Computed values

crystal, space group, method, remark, energy of mixing from W3VS8 and Mo3VS8 in the Pmm2 structure [meV/atom]
MoW2VS8, "Pmm2, orthorhombic", DFT (PBE), doubtful: it includes the strain energy of another functional's geometry, -2.713